First-principles data

Task: estimate the rev-vdW-DF2 result for the transfer of one hydrogen atom from NH₃* to the surface, leaving NH₂*, on Mo(110) initially covered with 2.3 Cp rings/nm² (slab cell with a surface area of 1.75 nm²) (remark: this method missed its lab check on clean surfaces' barriers).
Answer: forward activation barrier from the adsorbed reactant 0.65 eV and reverse activation barrier from the separately adsorbed products 1.61 eV

Task: estimate the RPBE//rev-vdW-DF2 result for the elementary step W(CH₃)Br* + * → WBr* + CH₃* on W(110).
Answer: forward activation barrier from the adsorbed reactant 0.96 eV

Task: estimate the r2SCAN+rVV10//rev-vdW-DF2 result for the reaction SiHF2* → SiF2* + H* on Si-terminated CoSi2(111) (remark: the same calculation in rev-vdW-DF2 missed its lab check).
Answer: forward activation barrier from the adsorbed reactant 0.20 eV

Q: What does optB88-vdW//rev-vdW-DF2 give for the reaction SiClN(CH3)2* → SiN(CH3)2* + Cl* on Si-terminated NiSi2(111) (remark: the same calculation in rev-vdW-DF2 missed its lab check)?
A: The forward activation barrier from the adsorbed reactant is 0.51 eV.

Task: estimate the optB88-vdW//rev-vdW-DF2 result for the step NiO(L)* → Ni(L)* + O* on Ni(111) (L = N,N'-dimethylacetamidinate) (Me-amd: N,N'-dimethylacetamidinate) (remark: the same calculation in rev-vdW-DF2 missed its lab check).
Answer: forward activation barrier from the adsorbed reactant 0.33 eV

Task: estimate the optB88-vdW//rev-vdW-DF2 result for the reaction BC* → B* + C* on Si-terminated PtSi(011) (axes b < a < c) (remark: the same calculation in rev-vdW-DF2 missed its lab check; the surface itself rearranges; a much lower path may exist).
Answer: forward activation barrier from the adsorbed reactant 2.19 eV

Q: What does optB88-vdW//rev-vdW-DF2 give for the reaction CH3NH* → CH3* + NH* on N-terminated ε-TaN(10-11) (remark: the same calculation in rev-vdW-DF2 missed its lab check)?
A: The forward activation barrier from the adsorbed reactant is 1.33 eV.

Task: estimate the rev-vdW-DF2 result for the c-C5* → CCCCC* step on the Rh (111) facet (ring-C5: a ring of bare carbon atoms) (remark: this method missed its lab check).
Answer: forward activation barrier from the adsorbed reactant 0.28 eV